{"compound": "ordered Cd0.8Hg0.2O", "space_group": "I4/m, no. 87", "system": "(001) surface, 9.4 Å thick layer", "method": "r²SCAN", "remark": "doubtful", "work function [eV]": 5.03}
{"compound": "BaIrO3 (barium iridate)", "space_group": "P63mc, no. 186", "system": "(11-20) surface, 11.4 Å thick layer", "method": "r²SCAN+D3(BJ)", "remark": "doubtful", "work function [eV]": 4.21}
{"compound": "Mn3Co2", "space_group": "C2/c, no. 15", "system": "(001) surface, 5.8 Å thick layer", "method": "r²SCAN", "remark": "doubtful", "work function [eV]": 4.30}
{"compound": "Rh5InAl4", "space_group": "P4/mmm", "system": "(101) surface, 8.7 Å film", "method": "LDA", "work function [eV]": 3.93}
{"compound": "MgScIr2Ga2", "system": "(11-20) film, about 9 Å thick", "method": "HISS", "work function [eV]": 4.46}
{"compound": "Co5CuGa4", "space_group": "P4/mmm, no. 123", "system": "(101) surface, 11.1 Å thick layer", "method": "r²SCAN", "remark": "doubtful", "work function [eV]": 4.15}
{"compound": "Sc4Ru2ZnGa", "space_group": "R-3m", "system": "(11-20) surface, 4.6 Å film", "method": "GGA-PBEsol", "work function [eV]": 3.28}
{"compound": "Ge2Te2S", "space_group": "Cmc21, no. 36", "system": "(100) surface, 5.8 Å thick layer", "method": "GGA-PBEsol", "work function [eV]": 4.89}
{"compound": "FeCoNi3", "space_group": "I4mm, no. 107", "system": "(110) surface, 6.9 Å thick layer", "method": "LDA", "work function [eV]": 5.05}
{"compound": "Ag3SeF2", "space_group": "Immm, no. 71", "system": "(010) surface, 5.2 Å thick layer", "method": "LDA", "remark": "doubtful", "work function [eV]": 5.54}
{"compound": "WNiAl", "space_group": "Cmmm, no. 65", "system": "(010) surface, 14.7 Å thick layer", "method": "SOGGA", "work function [eV]": 4.44}
{"compound": "YCo2BGe", "space_group": "I4mm, no. 107", "system": "(100) surface, 3.7 Å thick layer", "method": "HSE12", "work function [eV]": 3.95}
{"compound": "TaNiSi", "space_group": "R-3m, no. 166", "system": "(10-11) surface, 9.9 Å thick layer", "method": "HSE", "work function [eV]": 4.76}
{"compound": "PdNiGe", "space_group": "P-62m, no. 189", "system": "(10-10) surface, 5.4 Å thick layer", "method": "GGA-PBEsol", "work function [eV]": 4.70}
{"compound": "Pd3Te2", "space_group": "R32", "system": "(0001) surface, 7.9 Å film", "method": "HISS", "work function [eV]": 5.50}
{"compound": "Mn2FeGa", "space_group": "Fm-3m, no. 225", "system": "(110) surface, 6.1 Å thick layer", "method": "GGA-PBEsol", "work function [eV]": 4.65}
{"compound": "GeAsSe", "system": "tellurium-on-arsenic substitution in a sheet, 1 out of 12", "method": "HSE", "work function [eV]": 4.09}
{"compound": "Mg4ZrAg5", "space_group": "P4/mmm, no. 123", "system": "(110) surface, 4.5 Å thick layer", "method": "HSE", "work function [eV]": 3.63}
{"compound": "Sc2Se", "space_group": "Pnma", "system": "(100) surface, 3.6 Å film", "method": "GGA-PBEsol", "work function [eV]": 3.52}
{"compound": "Sc2CoSi2", "space_group": "P4/mbm, no. 127", "system": "(100) surface, 9.1 Å thick layer", "method": "GGA-PBEsol", "work function [eV]": 3.55}
{"compound": "Pt3Ni", "space_group": "Pmmm, no. 47", "system": "(110) surface, 6.6 Å thick layer", "method": "r²SCAN+rVV10", "work function [eV]": 5.47}
{"compound": "LaNi3Zn2", "space_group": "Cmcm, no. 63", "system": "(110) surface, 12.2 Å thick layer", "method": "WC", "work function [eV]": 2.94}
{"compound": "Fe3As", "space_group": "Pm-3m, no. 221", "system": "(111) surface, 8.3 Å thick layer", "method": "HSE", "remark": "doubtful", "work function [eV]": 4.51}
{"compound": "CaIr2GaSi", "space_group": "P4/nmm, no. 129", "system": "(100) surface, 4.1 Å thick layer", "method": "HSE", "work function [eV]": 3.81}
{"compound": "MnCu2Zn6", "space_group": "C2/m, no. 12", "system": "(010) surface, 7.6 Å thick layer", "method": "HSE", "remark": "not the ground state", "work function [eV]": 4.26}
{"compound": "CaHfIr", "space_group": "P4/nmm, no. 129", "system": "(100) surface, 6.7 Å thick layer", "method": "TM", "work function [eV]": 3.53}
{"compound": "AgCu8", "space_group": "R-3, no. 148", "system": "(10-11) surface, 11.3 Å thick layer", "method": "r²SCAN", "work function [eV]": 4.31}
{"compound": "LaPtPdIn", "space_group": "P-6m2", "system": "(11-20) surface, 6.9 Å film", "method": "r²SCAN+SOC", "work function [eV]": 3.50}
{"compound": "HfZrTi2As2", "space_group": "I4mm", "system": "(100) surface, 5.6 Å film", "method": "HSE", "work function [eV]": 3.72}
{"compound": "MnFe2Co", "system": "(11-20) film, film thickness ~7 Å", "method": "r²SCAN", "remark": "doubtful", "work function [eV]": 4.04}
{"compound": "Y3BiTe2", "space_group": "C2/m", "system": "(010) surface, 13.0 Å film", "method": "r²SCAN+SOC", "work function [eV]": 2.89}
{"compound": "Sr3Ir2Ga4", "space_group": "C2/m, no. 12", "system": "(010) surface, 6.7 Å thick layer", "method": "HSE", "work function [eV]": 3.15}